Q: What does DFT-r2SCAN give for YFe4P2 [P42/mnm, No. 136]?
A: The magnetization M is 1.47 μB/atom.

Task: estimate the DFT-r2SCAN result for TiFe40Zn7 [P-42m].
Answer: magnetization M 2.13 μB/atom

Q: What does r2SCAN+rVV10 give for BaLa3S4 [P63/mmc, No. 194]?
A: The magnetization M is 0.00 μB/atom.

Q: What does DFT-PBEsol give for the (001) surface plane of Ta2W3Au2 [I4/mmm, No. 139]?
A: The work function Φ is 5.10 eV.

Q: What does r2SCAN+rVV10 give for SrSn2N2 [R-3m, No. 166]?
A: The magnetization M is 0.00 μB/atom.

Task: estimate the an optimally tuned hybrid (PBE-based) result for NaBa2SrCdAsS3 [R3m].
Answer: short-range HFX fraction αSR (tuned) 26.3 % and ⟨r²⟩ − ⟨r⟩² of the Wannier function used for tuning 4.05 Å²

Task: estimate the r2SCAN+U, scaled to measurement result for Pb2CdZnBr8 [I-4, No. 82].
Answer: Mn²⁺ luminescence energy from r2SCAN+U 2.35 eV

Q: What does DFT-r2SCAN give for Ba6Ga2O9 [I4/m, No. 87]?
A: The formation energy is -2.69 eV/atom.

Q: What does DFT-r2SCAN give for SrLa2Pd3S4 [I-42d]?
A: The formation energy is -1.49 eV/atom.

Q: What does DFT-r2SCAN give for Hf2Nb2C3As2 [R-3m]?
A: The theoretical density is 9.36 g cm⁻³, the decomposition energy ΔEd (compound minus competing phases) is 132 meV per atom, the atomization energy per atom is 6.74 eV/atom and the Fermi-level density of states is 0.28 per eV per atom.

Q: What does r2SCAN+rVV10 give for K16Mg15AlTe16SCl15 [P1, No. 1] (spin polarisation off)?
A: The V/N is 29.8 Å³/atom.

Task: estimate the DFT-r2SCAN result for CuZn6AlTe2S6 [Cm].
Answer: magnetization M 0.00 μB/atom

Task: estimate the r2SCAN+rVV10 result for the (001) surface plane of BiHgF8 [P-1, No. 2] (atoms: as cut).
Answer: semilocal ionization energy 10.65 eV and electron affinity χ from a semilocal functional 8.85 eV

Q: What does DFT-r2SCAN give for RbBa2VO5 [I4/mcm, No. 140]?
A: The V/N is 18.0 Å³/atom.

Q: What does DFT-r2SCAN give for Y2CoSiI2 [R3m]?
A: The V/N is 27.9 Å³/atom.

Q: What does DFT-r2SCAN give for the (21-31) surface of HgCd3Ta4O14 [R-3m]?
A: The surface energy γ is 1.30 J m-2.